We ran r²SCAN+rVV10 on KPtSb2 (No. 160) and found that its volume is 28.5 Å3/atom.

We ran r²SCAN on Ni3RhGe4 (P21/m) and found that its shear modulus is 70 GPa and its tensile modulus is 183 GPa.

We ran r²SCAN on Ca2SiSe4 (No. 62) and found that its bulk modulus B is 38 GPa.

We ran r²SCAN+rVV10 on Cs4Au (No. 65) and found that its volume is 81.1 Å3/atom.